amorphous InGaZnO4, Zn atom (bonded to 4 O; 2.79 Å from the defect) at interstitial H (charge -1; as a hydroxyl; nearest metals Zn at 2.3 Å, Ga at 2.5 Å, Zn at 2.8 Å, Ga at 2.9 Å and Ga at 3.2 Å) by r²SCAN (remark: not checked against measurements; a learned potential made the glass; it may ionize in a larger cell; metals trap two of the electrons, and in HSE06 such forms are almost never as stable as charge +1; includes a lasting rearrangement of the glass; without the cell's charged background, about 0.2 eV higher per unit of positive charge; with the core hole its sign may differ) -> initial-state contribution to the Zn 1s binding energy shift from the average over Zn atoms in the defect-free film -0.01 eV, Zn 1s binding energy shift without final-state effects, relative to the same atom in the absence of the defect -0.19 eV